First-principles data

At the DFT (r2SCAN) level, Ni₄ZrSi₂ (P4₂/mnm) (no spin) shows a crystallographic density D_x of 7.27 g cm⁻³, an atomization energy per atom of 5.47 eV per atom and a DOS at the Fermi level of 0.70 per eV per atom.
According to r2SCAN+U, NaMn2FeO4 (I-4) has a crystallographic density D_x of 3.97 g cm⁻³ and a signed distance to the hull of all other phases (positive above) of 30 meV per atom.
At the DFT (r2SCAN) level, OsO₂ (osmium dioxide) (P2₁/c) shows a crystallographic density D_x of 11.70 g cm⁻³, a signed distance to the hull of all other phases (positive above) of 15 meV per atom, an atomization energy per atom of 5.63 eV per atom and a DOS at the Fermi level of 0.38 per eV per atom. As measured, OsO2 (P42/mnm) has a cohesive energy of 5.47 eV per atom (heats of formation). As measured, OsO2 (rutile, P42/mnm) has a density of 11.4 g/cm³.
According to DFT (r2SCAN), Ta₂Bi₂Li₂O₉ (Pbam) has a crystallographic density D_x of 7.54 g cm⁻³, a signed distance to the hull of all other phases (positive above) of 168 meV per atom and an atomization energy per atom of 5.52 eV per atom.
At the r2SCAN+D4 level, As₂TeSeS (P1) shows a crystallographic density D_x of 4.13 g cm⁻³.
According to r2SCAN+rVV10, Co₂ZnCs₂Te₄ (P4₂/nnm) has a crystallographic density D_x of 5.49 g cm⁻³, a signed distance to the hull of all other phases (positive above) of 76 meV per atom and an atomization energy per atom of 3.17 eV per atom.
According to DFT (r2SCAN), Lu₂LiRbTe₄ (R3̄m) has a crystallographic density D_x of 6.18 g cm⁻³, a signed distance to the hull of all other phases (positive above) of -10 meV per atom and an atomization energy per atom of 4.02 eV per atom.
According to r2SCAN+U, Li2La2V3O10 (I4/mmm) has a crystallographic density D_x of 5.40 g cm⁻³ and a signed distance to the hull of all other phases (positive above) of 44 meV per atom.